Relaxed structures from a DFT study of these cases:
- MoCl5 adsorbed on a full inhibitor layer of aniline (bound by aniline → C6H6N* + H*; 3.6 per nm²) on bare CoSi2(111), ending in a Si-Co-Si trilayer
- the reaction MoCl5 → MoCl4* + Cl* at a full inhibitor layer of aniline (bound by aniline → C6H6N* + H*; 3.6 per nm²) on bare CoSi2(111), ending in a Si-Co-Si trilayer
- the reaction [C6H6N]* + MoCl5 → Cl* + [C6H6N]MoCl4 at a full inhibitor layer of aniline (bound by aniline → C6H6N* + H*; 3.6 per nm²) on bare CoSi2(111), ending in a Si-Co-Si trilayer
- MoCl5 adsorbed on a full inhibitor layer of aniline (bound by aniline → C6H6N* + H*; 3.6 per nm²), less one molecule per cell, on bare CoSi2(111), ending in a Si-Co-Si trilayer
- the reaction [C6H6N]* + MoCl5 → Cl* + [C6H6N]MoCl4 at a full inhibitor layer of aniline (bound by aniline → C6H6N* + H*; 3.6 per nm²), less one molecule per cell, on bare CoSi2(111), ending in a Si-Co-Si trilayer
- the reaction MoCl5 → MoCl4* + Cl* at a full inhibitor layer of aniline (bound by aniline → C6H6N* + H*; 3.6 per nm²), less one molecule per cell, on bare CoSi2(111), ending in a Si-Co-Si trilayer

They can include metastable forms and reference structures, such as a clean host or a free molecule. Learned potentials proposed many of the starting structures, and made any amorphous part.

A slab (C24Cl5Co27H28MoN4Si54, net moment 1.6 μB), relaxed in r2SCAN+rVV10 with the first 27 atoms held:
143
Lattice="11.2586 0 0 -5.6293 9.7502 0 0 0 30" pbc="T T F"
Si 0 0 6
Si 3.753 0 6
Si 7.506 0 6
Si -1.876 3.25 6
Si 1.876 3.25 6
Si 5.629 3.25 6
Si -3.753 6.5 6
Si 0 6.5 6
Si 3.753 6.5 6
Co 0 2.167 6.766
Co 3.753 2.167 6.766
Co 7.506 2.167 6.766
Co -1.876 5.417 6.766
Co 1.876 5.417 6.766
Co 5.629 5.417 6.766
Co -3.753 8.667 6.766
Co 0 8.667 6.766
Co 3.753 8.667 6.766
Si 1.876 1.083 7.532
Si 5.629 1.083 7.532
Si 9.382 1.083 7.532
Si 0 4.333 7.532
Si 3.753 4.333 7.532
Si 7.506 4.333 7.532
Si -1.876 7.583 7.532
Si 1.876 7.583 7.532
Si 5.629 7.583 7.532
Si 0.009 2.17 9.029
Si 3.741 2.185 9.036
Si 7.5 2.166 9.044
Si -1.873 5.426 9.032
Si 1.873 5.405 9.029
Si 5.656 5.414 9.035
Si -3.763 8.672 9.028
Si -0.003 8.664 9.036
Si 3.762 8.674 9.034
Co 3.774 4.35 9.845
Co -1.883 7.597 9.842
Co 1.884 7.575 9.825
Co 1.877 1.089 9.859
Co 5.604 1.087 9.853
Co 9.395 1.101 9.855
Co -0.014 4.322 9.853
Co 7.535 4.32 9.878
Co 5.624 7.575 9.859
Si 0.002 0.002 10.631
Si 7.509 0.001 10.559
Si 1.882 3.261 10.612
Si 5.637 3.255 10.641
Si -3.751 6.496 10.626
Si -0.003 6.494 10.61
Si 3.744 6.508 10.65
Si -1.854 3.242 10.696
Si -1.897 9.749 10.663
Si 1.868 1.148 12.124
Si 5.554 1.076 12.122
Si 9.411 1.096 12.132
Si -0.019 4.309 12.136
Si 7.57 4.288 12.148
Si 3.802 4.394 12.097
Si 5.608 7.541 12.111
Si -1.858 7.611 12.099
Si 1.878 7.59 12.088
Co 7.467 0.026 12.836
Co 1.925 3.317 12.921
Co -0.02 6.517 12.919
Co 5.643 3.258 13.003
Co 7.51 6.461 12.982
Co 5.624 9.718 12.975
Co -1.813 3.22 13.127
Co 3.712 6.517 13.052
Co -1.934 9.735 13.059
Si -3.773 8.611 13.427
Si 3.762 2.241 13.545
Si -1.831 5.438 13.52
Si 1.794 5.46 13.493
Si 0.03 8.648 13.525
Si 3.666 8.731 13.48
Si 7.442 2.118 13.57
Si 5.665 5.402 13.564
Si 0.148 2.141 13.757
H 6.061 3.02 14.449
H 1.971 3.956 14.376
H -3.666 7.183 14.371
H -5.015 9.243 14.38
N 3.528 1.057 14.855
N 8.594 2.43 14.906
N 4.563 5.937 14.874
H 9.107 1.56 15.044
H 2.541 1.086 15.122
H 4.018 5.163 15.254
N 0.402 1.87 15.483
H -0.11 4.503 15.555
H 7.451 4.818 15.579
H 0.306 0.91 15.795
C 4.68 6.966 15.879
H 2.555 7.312 15.92
C 4.313 0.752 16.026
H -1.838 8.417 15.993
H 6.794 6.775 16.119
C 8.452 3.023 16.198
H 4.933 2.782 16.343
C 3.518 7.598 16.331
C 7.852 4.258 16.416
C 5.903 7.294 16.437
C 0.641 2.748 16.549
C 0.326 4.107 16.465
C -1.316 9.202 16.533
C 4.973 1.764 16.711
H 9.415 1.344 17.105
C 8.959 2.31 17.282
C 3.596 8.546 17.34
C 5.979 8.261 17.438
H 0.219 5.976 17.49
C 0.479 4.927 17.575
C 1.159 2.247 17.75
C 7.796 4.772 17.708
C -0.659 8.929 17.727
H 2.686 9.003 17.709
H 1.445 1.202 17.811
C 5.643 1.482 17.895
H 7.315 5.724 17.891
H -4.318 8.489 17.885
C 4.828 8.888 17.892
H -0.681 7.925 18.135
Cl 4.28 4.789 18.348
C 5.642 0.19 18.407
H 6.129 2.285 18.435
C 8.909 2.831 18.564
H 4.883 9.608 18.699
C 8.335 4.076 18.782
C 0.93 4.414 18.783
C 1.279 3.069 18.859
H 0.515 9.726 19.344
H 9.323 2.267 19.391
H 1.028 5.057 19.648
H 1.661 2.661 19.788
H 8.284 4.491 19.779
Cl 2.921 7.155 20.209
Mo 4.371 5.314 20.544
Cl 5.748 3.451 20.943
Cl 6.052 6.715 21.077
Cl 2.888 4.489 22.026

A slab (C24Cl5Co27H28MoN4Si54, net moment 1.6 μB), relaxed in r2SCAN+rVV10 with the first 27 atoms held:
143
Lattice="11.2586 0 0 -5.6293 9.7502 0 0 0 30" pbc="T T F"
Si 0 0 6
Si 3.753 0 6
Si 7.506 0 6
Si -1.876 3.25 6
Si 1.876 3.25 6
Si 5.629 3.25 6
Si -3.753 6.5 6
Si 0 6.5 6
Si 3.753 6.5 6
Co 0 2.167 6.766
Co 3.753 2.167 6.766
Co 7.506 2.167 6.766
Co -1.876 5.417 6.766
Co 1.876 5.417 6.766
Co 5.629 5.417 6.766
Co -3.753 8.667 6.766
Co 0 8.667 6.766
Co 3.753 8.667 6.766
Si 1.876 1.083 7.532
Si 5.629 1.083 7.532
Si 9.382 1.083 7.532
Si 0 4.333 7.532
Si 3.753 4.333 7.532
Si 7.506 4.333 7.532
Si -1.876 7.583 7.532
Si 1.876 7.583 7.532
Si 5.629 7.583 7.532
Si 0.01 2.169 9.029
Si 3.743 2.184 9.035
Si 7.5 2.165 9.043
Si -1.874 5.424 9.032
Si 1.872 5.406 9.029
Si 5.656 5.414 9.035
Si -3.763 8.671 9.028
Si -0.003 8.666 9.036
Si 3.76 8.676 9.035
Co 3.773 4.349 9.845
Co -1.883 7.596 9.843
Co 1.884 7.575 9.824
Co 1.879 1.088 9.86
Co 5.605 1.087 9.853
Co 9.394 1.102 9.855
Co -0.014 4.321 9.852
Co 7.534 4.319 9.879
Co 5.623 7.576 9.858
Si 0.001 0.003 10.63
Si 7.508 0 10.563
Si 1.881 3.26 10.611
Si 5.635 3.254 10.641
Si -0.002 6.495 10.609
Si 7.507 6.495 10.626
Si -1.854 3.241 10.698
Si 3.744 6.509 10.65
Si -1.895 9.748 10.664
Si 1.87 1.147 12.128
Si 5.555 1.072 12.119
Si 9.411 1.099 12.134
Si -0.02 4.31 12.134
Si 3.802 4.391 12.098
Si 5.609 7.541 12.112
Si -1.857 7.609 12.1
Si 1.877 7.59 12.087
Si 7.57 4.286 12.151
Co 7.469 0.027 12.838
Co 1.924 3.319 12.921
Co -0.02 6.516 12.918
Co 5.644 3.254 13.005
Co 3.711 6.516 13.05
Co 7.509 6.459 12.983
Co 5.627 9.717 12.971
Co -1.811 3.219 13.131
Co -1.929 9.731 13.068
Si -3.771 8.612 13.432
Si 3.761 2.237 13.542
Si -1.83 5.438 13.526
Si 1.793 5.458 13.493
Si 0.038 8.649 13.528
Si 3.667 8.733 13.48
Si 7.439 2.115 13.581
Si 5.663 5.401 13.565
Si 0.148 2.136 13.759
H 1.964 3.95 14.377
H -3.656 7.177 14.371
H -5.023 9.244 14.377
H 6.027 3.035 14.459
N 3.541 1.058 14.86
N 8.587 2.436 14.917
N 4.562 5.94 14.877
H 2.556 1.083 15.134
H 9.1 1.567 15.06
H 4.013 5.17 15.257
N 0.409 1.863 15.484
H -0.132 4.485 15.528
H 7.435 4.822 15.587
H 0.322 0.903 15.798
C 4.684 6.969 15.879
H 2.559 7.299 15.944
C 4.341 0.799 16.035
H -1.632 8.427 15.987
H 6.802 6.79 16.108
C 8.445 3.033 16.208
C 3.524 7.598 16.34
H 4.772 2.873 16.376
C 0.304 4.105 16.445
C 7.842 4.267 16.424
C 5.911 7.307 16.426
C 0.633 2.751 16.546
C -1.173 9.25 16.528
C 4.905 1.86 16.734
H 9.415 1.36 17.119
C 8.955 2.324 17.293
C 3.605 8.557 17.338
H 0.173 5.986 17.443
C 5.989 8.282 17.42
C 0.446 4.942 17.542
C 7.785 4.785 17.715
C -0.485 9.023 17.716
H 2.697 9.016 17.707
H 1.451 1.227 17.826
C 1.153 2.268 17.752
C 5.6 1.627 17.915
H 7.301 5.736 17.894
H -4.304 8.516 17.858
C 4.841 8.91 17.876
H -0.409 8.018 18.112
C 5.722 0.333 18.407
Cl 4.235 4.898 18.398
H 6.015 2.463 18.463
C 8.905 2.849 18.574
H 4.898 9.639 18.675
C 8.326 4.092 18.79
C 0.902 4.447 18.757
C 1.266 3.107 18.85
H 6.251 0.151 19.336
H 9.325 2.289 19.401
H 0.999 5.102 19.613
H 1.658 2.717 19.783
H 8.273 4.511 19.786
Cl 2.786 7.264 20.196
Mo 4.289 5.472 20.585
Cl 5.744 3.681 21.023
Cl 5.886 6.946 21.18
Cl 2.81 4.607 22.043

A slab (C24Cl5Co27H28MoN4Si54, net moment 1.6 μB), relaxed in r2SCAN+rVV10 with the first 27 atoms held:
143
Lattice="11.2586 0 0 -5.6293 9.7502 0 0 0 30" pbc="T T F"
Si 0 0 6
Si 3.753 0 6
Si 7.506 0 6
Si -1.876 3.25 6
Si 1.876 3.25 6
Si 5.629 3.25 6
Si -3.753 6.5 6
Si 0 6.5 6
Si 3.753 6.5 6
Co 0 2.167 6.766
Co 3.753 2.167 6.766
Co 7.506 2.167 6.766
Co -1.876 5.417 6.766
Co 1.876 5.417 6.766
Co 5.629 5.417 6.766
Co -3.753 8.667 6.766
Co 0 8.667 6.766
Co 3.753 8.667 6.766
Si 1.876 1.083 7.532
Si 5.629 1.083 7.532
Si 9.382 1.083 7.532
Si 0 4.333 7.532
Si 3.753 4.333 7.532
Si 7.506 4.333 7.532
Si -1.876 7.583 7.532
Si 1.876 7.583 7.532
Si 5.629 7.583 7.532
Si 0.012 2.182 9.044
Si 3.749 2.182 9.031
Si 7.503 2.18 9.033
Si -1.878 5.432 9.031
Si 1.879 5.399 9.019
Si 5.644 5.41 9.034
Si 3.775 8.646 9.034
Si -3.745 8.674 9.03
Si -0.021 8.656 9.025
Co 1.892 1.1 9.844
Co 3.763 4.337 9.834
Co 1.871 7.553 9.842
Co 5.612 1.082 9.862
Co 9.388 1.08 9.882
Co 7.523 4.324 9.862
Co -0.005 4.356 9.859
Co -1.877 7.596 9.871
Co 5.644 7.566 9.851
Si 1.866 9.724 10.387
Si -1.859 3.253 10.591
Si 1.878 3.266 10.605
Si 5.631 3.261 10.621
Si -0.006 6.515 10.645
Si 3.76 6.495 10.585
Si 7.516 6.479 10.635
Si -5.607 9.745 10.592
Si 3.743 0.006 10.655
Si 5.564 1.127 12.144
Si 1.899 1.159 12.102
Si 7.523 4.299 12.14
Si -0.004 4.411 12.117
Si 3.796 4.379 12.091
Si 5.654 7.512 12.114
Si -1.846 7.622 12.118
Si 1.875 7.611 12.109
Si 9.511 1.105 12.203
Co 7.524 0.071 12.592
Co -1.81 3.246 12.862
Co 1.856 3.338 12.927
Co 3.73 6.511 12.882
Co -5.54 9.692 12.87
Co 3.724 0.001 13.034
Co 5.609 3.255 12.967
Co 7.533 6.43 12.999
Co -0.008 6.607 13.124
Si -3.725 8.58 13.429
Si 3.73 8.713 13.4
Si 3.715 2.253 13.52
Si -1.85 5.403 13.52
Si 1.854 5.472 13.469
Si 0.084 8.806 13.531
Si 7.483 2.168 13.578
Si 5.66 5.398 13.613
Si 0.108 2.114 13.684
H -4.898 9.229 14.34
H 5.957 3.145 14.41
H 1.934 3.991 14.369
H -3.721 7.122 14.387
H 2.296 1.088 14.898
N 3.305 1.227 14.908
H 4.14 4.8 15.216
N 4.821 5.553 15.166
H 8.323 0.961 15.329
N 7.884 1.874 15.252
H 10.629 0.806 15.403
N -0.031 1.626 15.378
Cl -1.144 4.471 15.502
Mo -0.215 6.693 15.506
Cl 3.605 8.696 15.516
Cl 0.385 9.054 15.714
H 7.304 4.453 15.887
H 6.354 7.663 15.943
H 5.158 2.768 16.126
C 3.688 1.218 16.278
H 1.526 3.672 16.261
C 7.791 2.449 16.517
C 5.063 6.027 16.462
Cl 1.704 6.201 16.606
Cl -2.15 7.201 16.604
C 0.32 1.953 16.691
C 7.511 3.801 16.729
C 5.876 7.124 16.747
H -3.418 9.5 16.745
C 4.64 2.086 16.785
C 1.124 3.039 17.037
C 2.992 0.382 17.147
H 3.839 4.49 17.326
H 10.524 0.252 17.471
H 8.205 0.579 17.49
C 4.442 5.366 17.53
C 8.054 1.642 17.634
C -0.142 1.122 17.722
C 7.598 4.34 18.004
C 4.914 2.096 18.145
H 7.425 5.398 18.136
C 6.039 7.549 18.058
H -4.59 8.407 18.257
C 1.396 3.319 18.367
C 3.292 0.368 18.496
H 5.635 2.802 18.529
H 1.995 4.189 18.608
C 4.601 5.8 18.833
C 8.14 2.187 18.902
C 4.264 1.222 19.002
C 0.151 1.395 19.045
C 7.936 3.548 19.095
C 5.397 6.906 19.109
H -2.873 9.449 19.159
C 0.909 2.508 19.384
H 4.11 5.26 19.635
H 8.371 1.542 19.742
H -0.225 0.731 19.816
H 4.494 1.223 20.061
H 8.023 3.987 20.081
H 5.529 7.252 20.127
H 1.131 2.732 20.42

A slab (C24Cl5Co27H28MoN4Si54, net moment 1.7 μB), relaxed in r2SCAN+rVV10 with the first 27 atoms held:
143
Lattice="11.2586 0 0 -5.6293 9.7502 0 0 0 30" pbc="T T F"
Si 0 0 6
Si 3.753 0 6
Si 7.506 0 6
Si -1.876 3.25 6
Si 1.876 3.25 6
Si 5.629 3.25 6
Si -3.753 6.5 6
Si 0 6.5 6
Si 3.753 6.5 6
Co 0 2.167 6.766
Co 3.753 2.167 6.766
Co 7.506 2.167 6.766
Co -1.876 5.417 6.766
Co 1.876 5.417 6.766
Co 5.629 5.417 6.766
Co -3.753 8.667 6.766
Co 0 8.667 6.766
Co 3.753 8.667 6.766
Si 1.876 1.083 7.532
Si 5.629 1.083 7.532
Si 9.382 1.083 7.532
Si 0 4.333 7.532
Si 3.753 4.333 7.532
Si 7.506 4.333 7.532
Si -1.876 7.583 7.532
Si 1.876 7.583 7.532
Si 5.629 7.583 7.532
Si 0.015 2.182 9.042
Si 3.747 2.187 9.029
Si 7.502 2.178 9.034
Si -1.876 5.433 9.034
Si 1.883 5.402 9.015
Si 5.639 5.413 9.031
Si -0.016 8.649 9.025
Si 3.776 8.641 9.032
Si -3.75 8.673 9.032
Co 1.889 1.101 9.849
Co 3.759 4.346 9.837
Co 5.61 1.077 9.854
Co 9.394 1.077 9.876
Co 7.519 4.323 9.861
Co 0.002 4.358 9.859
Co -1.875 7.596 9.868
Co 1.879 7.55 9.853
Co 5.639 7.565 9.856
Si 1.869 9.729 10.383
Si 3.741 0.006 10.65
Si -1.858 3.252 10.566
Si 1.879 3.266 10.614
Si 5.628 3.258 10.613
Si -0.003 6.516 10.648
Si 3.762 6.498 10.637
Si 7.515 6.481 10.628
Si -5.608 9.741 10.6
Si 5.571 1.117 12.133
Si 1.889 1.154 12.11
Si 7.51 4.281 12.147
Si 0.002 4.408 12.119
Si 3.77 4.383 12.083
Si 5.644 7.51 12.113
Si -1.847 7.618 12.114
Si 1.897 7.588 12.124
Si 9.5 1.093 12.204
Co 7.524 0.049 12.586
Co -1.809 3.243 12.822
Co 5.588 3.249 12.945
Co 1.861 3.338 12.949
Co -5.557 9.686 12.884
Co 3.725 0.004 13.018
Co 7.534 6.432 12.985
Co 3.739 6.496 12.997
Co -0.01 6.602 13.121
Si -3.731 8.584 13.416
Si 3.718 8.711 13.442
Si 3.714 2.244 13.539
Si 7.486 2.164 13.546
Si -1.853 5.389 13.512
Si 1.838 5.468 13.5
Si 0.082 8.801 13.519
Si 5.687 5.377 13.57
Si 0.092 2.125 13.681
H -4.892 9.236 14.347
H 5.187 2.979 14.384
H 1.924 3.982 14.394
H -3.724 7.119 14.374
H 2.291 1.07 14.905
N 3.292 1.247 14.944
N 4.702 5.647 15.032
H 4.066 4.857 15.107
N 7.772 1.892 15.245
H 10.545 0.862 15.403
H 8.146 0.953 15.354
N -0.084 1.66 15.376
Cl -1.187 4.505 15.512
Mo -0.266 6.728 15.503
Cl 3.524 8.776 15.554
Cl 0.323 9.088 15.705
H 7.21 4.486 15.813
H 6.249 7.741 15.86
H 5.157 2.767 16.214
C 3.647 1.243 16.318
H 1.493 3.695 16.26
C 4.966 6.093 16.351
C 7.713 2.506 16.491
Cl -2.216 7.255 16.57
C 0.269 1.986 16.687
C 7.431 3.861 16.671
Cl 1.607 6.259 16.684
C 5.778 7.181 16.654
H -3.488 9.546 16.759
C 4.601 2.096 16.851
C 1.083 3.065 17.034
C 2.922 0.418 17.176
H 3.769 4.517 17.186
C 4.368 5.394 17.404
H 10.448 0.303 17.472
H 8.141 0.662 17.509
C 7.99 1.728 17.626
C -0.209 1.166 17.721
C 7.529 4.431 17.931
H 7.353 5.491 18.039
C 5.949 7.578 17.974
C 4.841 2.108 18.217
H -4.683 8.433 18.189
C 1.351 3.347 18.365
C 3.191 0.401 18.531
H 5.564 2.806 18.613
H 1.958 4.211 18.605
C 4.535 5.795 18.718
C 8.09 2.305 18.879
C 0.078 1.442 19.045
C 7.878 3.669 19.04
C 5.317 6.906 19.012
C 4.159 1.245 19.061
H -2.999 9.491 19.182
C 0.849 2.548 19.383
H 4.059 5.229 19.51
H 8.33 1.682 19.732
H -0.312 0.788 19.817
H 7.969 4.134 20.015
H 5.451 7.23 20.037
H 4.362 1.246 20.125
H 1.07 2.774 20.419

A slab (C24Cl5Co27H28MoN4Si54, net moment 2 μB), relaxed in r2SCAN+rVV10 with the first 27 atoms held:
143
Lattice="11.2586 0 0 -5.6293 9.7502 0 0 0 30" pbc="T T F"
Si 0 0 6
Si 3.753 0 6
Si 7.506 0 6
Si -1.876 3.25 6
Si 1.876 3.25 6
Si 5.629 3.25 6
Si -3.753 6.5 6
Si 0 6.5 6
Si 3.753 6.5 6
Co 0 2.167 6.766
Co 3.753 2.167 6.766
Co 7.506 2.167 6.766
Co -1.876 5.417 6.766
Co 1.876 5.417 6.766
Co 5.629 5.417 6.766
Co -3.753 8.667 6.766
Co 0 8.667 6.766
Co 3.753 8.667 6.766
Si 1.876 1.083 7.532
Si 5.629 1.083 7.532
Si 9.382 1.083 7.532
Si 0 4.333 7.532
Si 3.753 4.333 7.532
Si 7.506 4.333 7.532
Si -1.876 7.583 7.532
Si 1.876 7.583 7.532
Si 5.629 7.583 7.532
Si 0.009 2.159 9.029
Si 3.752 2.191 9.036
Si 7.498 2.164 9.033
Si -1.869 5.405 9.036
Si 1.867 5.398 9.027
Si 5.654 5.407 9.037
Si 0.002 8.66 9.043
Si 3.757 8.686 9.032
Si -3.769 8.672 9.05
Co 5.614 1.084 9.831
Co 3.765 4.352 9.848
Co -1.889 7.582 9.832
Co 1.893 7.573 9.82
Co 5.611 7.574 9.849
Co 1.893 1.098 9.862
Co 9.381 1.114 9.854
Co -0.007 4.301 9.864
Co 7.541 4.312 9.881
Si 0.003 0.01 10.596
Si 7.508 0.004 10.581
Si 1.891 3.25 10.645
Si 5.636 3.25 10.628
Si -0.001 6.491 10.575
Si 7.493 6.501 10.609
Si -1.888 9.741 10.641
Si -1.854 3.24 10.719
Si 3.746 6.505 10.656
Si 5.598 1.07 12.087
Si 9.368 1.127 12.143
Si -0.006 4.269 12.146
Si 3.784 4.377 12.084
Si -1.928 7.594 12.112
Si 1.893 7.595 12.074
Si 5.567 7.574 12.115
Si 1.873 1.117 12.165
Si 7.558 4.256 12.152
Co -0.027 6.499 12.849
Co 7.497 0.035 12.872
Co 11.242 0.019 12.892
Co 7.445 6.467 12.931
Co 5.652 3.235 12.985
Co 1.941 3.287 12.99
Co -1.873 9.7 12.976
Co 3.7 6.514 13.106
Co -1.803 3.221 13.236
Si -1.842 5.46 13.444
Si 0.076 8.623 13.447
Si 3.795 2.174 13.543
Si 1.767 5.464 13.479
Si -3.807 8.627 13.534
Si 3.709 8.728 13.538
Si 5.627 5.375 13.579
Si 7.44 2.123 13.662
Si 0.133 2.11 13.803
H 5.085 9.514 14.311
H 1.923 4.033 14.408
H 6.843 6.284 14.355
H 5.885 3.044 14.466
N 3.819 0.91 14.825
H 3.897 4.647 14.764
N 4.328 5.573 14.82
N 8.467 2.656 15.043
H 2.913 0.553 15.123
H 8.136 5.373 15.289
H 1.732 1.668 15.421
H 8.937 1.805 15.389
N 0.764 1.911 15.624
H -1.097 8.226 15.644
H -0.845 4.087 15.786
Cl -3.945 8.62 15.769
C 4.683 0.606 15.939
H 2.601 7.377 15.871
C 8.179 3.444 16.224
C 8.078 4.831 16.219
C 4.151 5.932 16.214
C -0.706 9.022 16.269
Cl 9.626 0.13 16.452
C 0.832 2.997 16.536
H 4.846 2.641 16.57
C -0.133 4.001 16.591
C 3.166 6.823 16.613
C 5.074 1.61 16.808
H 5.626 4.513 16.845
C 4.858 5.201 17.167
H 2.726 2.34 17.334
H -3.395 6.64 17.345
C 7.939 5.562 17.39
Mo 0.512 0.593 17.541
H 8.216 1.731 17.515
C 8.123 2.803 17.461
C 1.875 2.989 17.473
C -0.066 8.705 17.456
C -0.139 4.872 17.659
H -0.892 5.646 17.701
H 0.106 7.664 17.698
C 5.662 1.28 18.022
C 2.926 7.008 17.969
H 2.207 7.753 18.278
C 0.297 9.709 18.344
C 4.588 5.372 18.516
Cl 5.787 8.284 18.481
C 7.997 3.534 18.638
C 1.81 3.82 18.585
C 7.902 4.914 18.617
Cl 2.571 0.376 18.727
H 5.889 2.067 18.727
C 0.784 4.735 18.697
C 3.624 6.283 18.919
H 5.152 4.806 19.247
Cl -0.559 1.641 19.281
H 2.568 3.731 19.35
H 0.752 9.463 19.296
H 7.811 5.487 19.532
H 7.999 2.997 19.58
H 0.72 5.381 19.564
H 3.432 6.443 19.973

A slab (C18ClCo27H22N3Si54), relaxed in r2SCAN+rVV10 with the first 27 atoms held:
125
Lattice="11.2586 0 0 -5.6293 9.7502 0 0 0 30" pbc="T T F"
Si 0 0 6
Si 3.753 0 6
Si 7.506 0 6
Si -1.876 3.25 6
Si 1.876 3.25 6
Si 5.629 3.25 6
Si -3.753 6.5 6
Si 0 6.5 6
Si 3.753 6.5 6
Co 0 2.167 6.766
Co 3.753 2.167 6.766
Co 7.506 2.167 6.766
Co -1.876 5.417 6.766
Co 1.876 5.417 6.766
Co 5.629 5.417 6.766
Co -3.753 8.667 6.766
Co 0 8.667 6.766
Co 3.753 8.667 6.766
Si 1.876 1.083 7.532
Si 5.629 1.083 7.532
Si 9.382 1.083 7.532
Si 0 4.333 7.532
Si 3.753 4.333 7.532
Si 7.506 4.333 7.532
Si -1.876 7.583 7.532
Si 1.876 7.583 7.532
Si 5.629 7.583 7.532
Si 0.016 2.159 9.021
Si 3.737 2.184 9.032
Si 7.496 2.164 9.037
Si -1.875 5.422 9.033
Si 1.872 5.4 9.023
Si 5.646 5.419 9.038
Si -3.77 8.669 9.038
Si -0.011 8.659 9.04
Si 3.763 8.668 9.026
Co 5.598 1.086 9.847
Co 9.395 1.094 9.833
Co -0.003 4.315 9.846
Co 1.886 7.566 9.816
Co 1.89 1.083 9.878
Co 3.764 4.348 9.856
Co 7.528 4.326 9.867
Co -1.898 7.592 9.861
Co 5.622 7.581 9.877
Si 0.009 0.001 10.638
Si 1.886 3.25 10.631
Si 5.637 3.252 10.635
Si -0.013 6.499 10.595
Si 1.873 9.749 10.551
Si -1.866 3.245 10.657
Si 3.749 6.509 10.661
Si 7.498 6.501 10.655
Si -1.892 9.732 10.686
Si 5.567 1.068 12.108
Si 9.365 1.092 12.076
Si -0.026 4.329 12.104
Si 7.562 4.28 12.13
Si 3.786 4.38 12.1
Si 1.86 7.578 12.065
Si 5.605 7.572 12.149
Si 1.903 1.078 12.16
Si -1.944 7.61 12.159
Co 7.476 0.015 12.829
Co -0.043 6.508 12.888
Co 11.246 0.017 12.998
Co 1.916 3.295 12.99
Co 5.661 3.251 12.996
Co 7.465 6.458 13.005
Co -1.827 3.212 13.111
Co 3.692 6.51 13.078
Co -1.899 9.724 13.081
Si 0.095 2.173 13.469
Si 3.777 2.223 13.545
Si -1.841 5.44 13.521
Si 1.756 5.473 13.493
Si 0.054 8.635 13.484
Si 3.677 8.716 13.459
Si 7.444 2.095 13.574
Si 5.632 5.387 13.574
Si -3.792 8.606 13.714
H 6.097 3.028 14.447
H 1.899 4.005 14.422
H 6.962 6.165 14.438
H 4.931 9.441 14.398
N 3.718 1.072 14.906
H 9.138 1.429 14.928
N 8.691 2.344 14.863
N 4.403 5.748 14.856
H 3.906 4.871 15.015
H 2.773 0.922 15.261
H 7.805 4.777 15.629
H 2.896 7.814 15.723
Cl -3.925 8.629 15.875
C 4.638 0.929 16.004
H -1.018 8.535 15.964
C 8.842 2.97 16.123
C 4.491 6.435 16.123
H 4.77 3.04 16.358
C 8.352 4.242 16.393
C 3.649 7.494 16.437
C -0.615 9.415 16.452
C 5.099 2.058 16.679
H 6.01 5.109 16.847
H 9.964 1.303 16.894
C 9.565 2.291 17.107
C 5.382 5.96 17.08
C 0.24 9.286 17.539
C -2.657 4.84 17.621
C 3.754 8.123 17.673
C 5.961 1.927 17.761
H -3.016 5.848 17.793
H 0.525 8.295 17.874
H 3.103 8.961 17.894
C 6.352 0.665 18.19
H 6.328 2.814 18.266
C -1.465 2.885 18.34
C 5.472 6.577 18.32
C -1.939 4.166 18.603
C 4.671 7.674 18.614
H 7.024 0.567 19.035
H -0.893 2.35 19.088
H 6.175 6.201 19.054
H -1.738 4.64 19.555
H 4.753 8.168 19.575
